First-principles data

## Sr3Sc2O5Cl2 (space group I4/mmm)
DD-r²SCANH with spin-orbit coupling results
excess of the least direct gap over the band gap by DD-r2SCANH: 0.27 eV

## monoclinic TiS₃ (titanium trisulfide) (space group P2₁/m, monoclinic)
DD-r²SCANH results
excess of the least direct gap over the band gap by DD-r2SCANH: 0.02 eV

## cubic Bi₄Si₃O₁₂ (bismuth orthosilicate) (space group I4̄3d, cubic)
DD-r²SCANH with spin-orbit coupling results
excess of the least direct gap over the band gap by DD-r2SCANH: 0.07 eV

## monoclinic AgHg₄O₄F (space group C2/c, monoclinic)
DD-r²SCANH with spin-orbit coupling results
excess of the least direct gap over the band gap by DD-r2SCANH: 0.01 eV

## LiClO4·3H2O (space group P63mc)
DD-r²SCANH results
excess of the least direct gap over the band gap by DD-r2SCANH: 0.00 eV

## MgIn2S4 (space group Imma)
DD-r²SCANH with spin-orbit coupling results
excess of the least direct gap over the band gap by DD-r2SCANH: 0.00 eV

## hexagonal Be₄OF₆ (space group P6₃mc, hexagonal)
DD-r²SCANH results
excess of the least direct gap over the band gap by DD-r2SCANH: 0.00 eV

## tetragonal PbSnO₂ (space group P4mm, tetragonal)
DD-r²SCANH with spin-orbit coupling results
excess of the least direct gap over the band gap by DD-r2SCANH: 1.45 eV

## orthorhombic Na₂PdS₂ (space group Cmc2₁, orthorhombic)
DD-r²SCANH with spin-orbit coupling results
excess of the least direct gap over the band gap by DD-r2SCANH: 0.55 eV

## cubic Na₂C₂ (sodium carbide) (space group Pa3̄, cubic)
DD-r²SCANH results
excess of the least direct gap over the band gap by DD-r2SCANH: 0.14 eV

## PbPtF6 (space group R-3)
DD-r²SCANH with spin-orbit coupling results
excess of the least direct gap over the band gap by DD-r2SCANH: 0.46 eV

## NaSrCuC4 (space group Cm)
DD-r²SCANH with spin-orbit coupling results
excess of the least direct gap over the band gap by DD-r2SCANH: 0.31 eV

## Li2ZrF6 (space group C2/c)
DD-r²SCANH with spin-orbit coupling results
excess of the least direct gap over the band gap by DD-r2SCANH: 0.00 eV

## rhombohedral Pb₃S₂I₂ (space group R3̄m, rhombohedral)
DD-r²SCANH with spin-orbit coupling results
excess of the least direct gap over the band gap by DD-r2SCANH: 0.00 eV

## orthorhombic BaAg₂SiSe₄ (space group I222, orthorhombic)
DD-r²SCANH with spin-orbit coupling results
excess of the least direct gap over the band gap by DD-r2SCANH: 0.20 eV

## TaO2Cl (space group Cmcm)
DD-r²SCANH with spin-orbit coupling results
excess of the least direct gap over the band gap by DD-r2SCANH: 0.00 eV

## AlSi4C4N (space group R3m)
DD-r²SCANH results
excess of the least direct gap over the band gap by DD-r2SCANH: 1.41 eV

## orthorhombic Ca₂SnO₄ (calcium orthostannate) (space group Pbam, orthorhombic)
DD-r²SCANH with spin-orbit coupling results
excess of the least direct gap over the band gap by DD-r2SCANH: 0.11 eV

## Ra2BiTaO6 (space group R-3)
DD-r²SCANH with spin-orbit coupling results
excess of the least direct gap over the band gap by DD-r2SCANH: 0.01 eV

## tetragonal NaMgP (space group P4/nmm, tetragonal)
DD-r²SCANH results
excess of the least direct gap over the band gap by DD-r2SCANH: 0.00 eV

## Ra(PF6)2 (space group P-1)
DD-r²SCANH with spin-orbit coupling results
excess of the least direct gap over the band gap by DD-r2SCANH: 0.00 eV

## orthorhombic K₂PdSe₂ (space group Immm, orthorhombic)
DD-r²SCANH with spin-orbit coupling results
excess of the least direct gap over the band gap by DD-r2SCANH: 0.61 eV

## BeSiO3 (space group Cc)
DD-r²SCANH results
excess of the least direct gap over the band gap by DD-r2SCANH: 0.04 eV

## rhombohedral LuI₃ (lutetium iodide) (space group R3̄, rhombohedral)
DD-r²SCANH with spin-orbit coupling results
excess of the least direct gap over the band gap by DD-r2SCANH: 0.37 eV